Calculations on Ti3B2C2 (space group R-3m) with r²SCAN yield a shear modulus G of 223 GPa and an elastic modulus of 519 GPa.
With r²SCAN+rVV10, we obtain for Ga2Sn2O5 (space group Pnma) an E_form of -1.55 eV atom⁻¹.
With r²SCAN, we obtain for Zr3MoN6 (space group P21/m) a total magnetic moment per atom of 0.00 μ_B/atom.
Calculations on CdSe (space group Fm-3m) with r²SCAN+rVV10 yield a D_calc of 7.03 g cm⁻³, a cohesive energy of 2.68 eV atom⁻¹ and a total DOS at the Fermi energy of 0.043 per eV per atom. Experimentally, CdSe (P63mc) has a cohesive energy of 108.8 kcal/mol, or 2.359 eV per atom (atomization energy per formula unit). Experimentally, CdSe (cadmoselite, P63mc) has a density of 5.6738 g/cm³ (X-ray density).
Calculations on Na2AgSiO4 (space group P4/nmm) with r²SCAN yield a shear modulus G of 36 GPa and an elastic modulus of 93 GPa.
With r²SCAN, we obtain for Ti2P (space group Pnma) a total magnetic moment per atom of 0.00 μ_B/atom.
With G₀W₀@r²SCAN, with r²SCAN's spin-orbit correction, we obtain for Ca2AsI (space group R-3m) (light: 450, lifetime: 1, gap: G0W0, bands: semilocal) a calculated cell absorber Eg of 2.98 eV.
With r²SCAN, we obtain for Heusler Au2MnIn (remark: the magnetic order is undecided) a largest site-resolved magnetic moment of 4.26 μ_B, a spontaneous magnetization of 0.69 T, an absolute spin polarisation at the Fermi level of 31 % and a FM stabilisation energy against the most favourable competing order of -1 meV per magnetic atom.
With r²SCAN, we obtain for TiTaN3 (space group C2/m) an E_form of -1.44 eV atom⁻¹.
Calculations on HfOsIrGa (space group F-43m) with r²SCAN+rVV10 yield a shear modulus G of 123 GPa and an elastic modulus of 318 GPa.
With r²SCAN, we obtain for Cs2Se (space group Fm-3m) a bulk modulus K of 13 GPa.
Calculations on MnFe3In4O12 (space group Pmmn) with r²SCAN+U yield a shear modulus G of 74 GPa and an elastic modulus of 197 GPa.
With r²SCAN+rVV10, we obtain for Ag2RhSiSe5 (space group C2/m) an atomic volume of 23.7 Å³ per atom.
With r²SCAN, we obtain for Sc3Co3RuPd2In3 (space group Imm2) a shear modulus G of 62 GPa and an elastic modulus of 160 GPa.
Calculations on CaBi2SiO6 (space group P212121) with r²SCAN yield a D_calc of 6.64 g cm⁻³, an energy relative to the most stable decomposition products of 3 meV per atom and a cohesive energy of 5.12 eV atom⁻¹.
Calculations on LaMnRhO4 (space group P3) with r²SCAN+U yield an atomic volume of 12.2 Å³ per atom.